orthorhombic Al3O7SrY [Cmm2]; DFT-HSE06; calculated minimum direct band gap 6.20 eV; crystallographic density D_x 3.96 g/cm3; energy relative to the most stable decomposition products 18 meV atom⁻¹